DFT results

GaN, fluorine–indium defect pair (Fᵢ–In_Ga), q = -1, point group Cs | PBEsol at r2SCAN's lattice (remark: further local modes may be missing) | mean separation of the defect's fluorine atom from 3 neighbouring gallium atoms: 2.015 Å